DFT results

Crystal  Functional  Highest zone-centre vibration of the computed cell [cm⁻¹]
zircon-type LuVO₄  r²SCAN  923.1